First-principles data

crystal, space group, case, method, remark, net spin magnetic moment per cell [μ_B], highest spin moment of any atom [μ_B]
CdAlGaS4, P2, "point defect Sb_Cd (site 2 of 2), 1 out of 4", PBE, "doubtful: the moment doesn't fit the electron count, so bands are partly filled on this k-mesh", 0.706, 0.197
SbNiO3, R3, "neutral point defect Sb_Ni (site 1 of 2), supercell of 40 atoms", r2SCAN+rVV10, -, 1, 1.578
InAl2P2As, P3m1, "point defect Se_P (next to 1 Al and 3 In), 1 out of 8", PBE+D3(BJ), doubtful, 0.368, 0.033
AlGaN2, P3m1, "Ti substituting for Al (site 3 of 3), 8.33% Ti", PBEsol, "doubtful: the moment doesn't fit the electron count, so bands are partly filled on this k-mesh", 0.875, 0.496
vacancy-ordered double perovskite Cs2SnI6, -, "neutral point defect Sn_i, supercell of 36 atoms", PBEsol, doubtful, 0.448, 0.061
cubic CaF2, -, "neutral point defect V_Ca, supercell of 24 atoms", PBE+rVV10L, -, 2, 0.164
cubic BaSnO3, -, "neutral point defect V_Ba, supercell of 35 atoms", PBEsol, -, 1.96, 0.092
Al2Ga2AsPSb2, Pm, "neutral point defect Al_Sb (site 2 of 2), supercell of 32 atoms", rSCAN, "doubtful: the moment doesn't fit the electron count, so bands are partly filled on this k-mesh", 0.707, 0.053
Ga2AlN2P, Cm, "point defect Sn_P (site 1 of 2), 1 out of 6", SCAN, doubtful, 0.407, 0.057
Mg2In3AlO8, R-3m, "neutral point defect V_In, supercell of 28 atoms", PBEsol, -, 3, 0.366
wolframite-type InVO4, -, "neutral point defect Vac_V, supercell of 24 atoms", PBEsol+U, -, 5, 0.757
W2S3Se, P-3m1, "F substituting for S (site 2 of 3), 5.56% F", LDA, doubtful, 0.247, 0.052